Task: estimate the GW (G0W0@r2SCAN) result for BaCN2 in R-3m.
Answer: computed band gap 4.5 eV

Task: estimate the DD-RSH-CAM result for InSiTe3 in P-31m.
Answer: computed band gap 1.0 eV

Task: estimate the HSE06 result for MgCu in P4/mmm.
Answer: computed band gap 0.0 eV

Task: estimate the r2SCAN result for YCrF6 in R-3 (biaxial ε∥ = -4.5%, (0001) plane).
Answer: computed band gap 3.5 eV

Q: What does HSE06 give for Zr3Au6Fe2Co in C2/m?
A: The computed band gap is 0.0 eV.

Task: estimate the evGW@r2SCAN result for MgHgC4N4S4 in I-4.
Answer: computed band gap 5.3 eV

Task: estimate the HISS result for WTi3Si3Ge in Pm.
Answer: computed band gap 0.0 eV

Q: What does HSE06 give for CsCuCl2 in R-3m?
A: The computed band gap is 4.8 eV.

Task: estimate the HSE06 result for BaCu2SiS3Se in P1.
Answer: computed band gap 2.5 eV

Measurements on FeSe2 (Pnnm) at ambient pressure find a band gap of 0.9 eV.
Q: What does r2SCAN give for ferroselite (FeSe2) (pressure: 4 GPa)?
A: The computed band gap is 0.8 eV.

Q: What does HSE06 give for CsLiHfF6 in P312?
A: The computed band gap is 9.1 eV.

Task: estimate the HSE06 result for TiSiO4 in I4_1/amd.
Answer: computed band gap 4.4 eV